First-principles data

With r2SCAN, we obtain for Pt2Ni6GeSi7 [Pm] (at 10 GPa) a volume of 12.3 A^3/atom. Calculations on MoSeTe [No. 160] (+1.2% biaxial strain in the (0001) plane) with optB86b-vdW yield a computed band gap of 0.63 eV. Calculations on ScZn₂S₃F [No. 187] with PBEsol yield a reciprocal of the direction-averaged inverse hole effective mass of 0.597 m₀. Calculations on NdS [Fm-3m] with PBE yield a computed band gap of 0.00 eV. Experiment gives it a band gap of 0 eV (NaCl type, a metal, no gap). Calculations on YInSc₄Al₂N₈ [No. 8] with RPBE yield a conduction-band effective mass of 0.37 m₀. With PBE+D3(BJ), we obtain for wurtzite aluminum arsenide [No. 186] (+2% biaxial strain in the (0001) plane) an E_strain of 8.806 meV per atom and an average in-plane normal stress (+ tensile, − compressive) of 3.046 GPa. With rigid-ion Morse (force field), we obtain for MgZn₇O₈ [No. 156] (-1% biaxial strain in the (0001) plane) a volume of 11.6 A^3/atom. With HSE06@PBE, we obtain for LaY5Al2O12 [Cm] (+2.25% shear strain between [001] and [010]) a computed minimum direct band gap of 6.265 eV.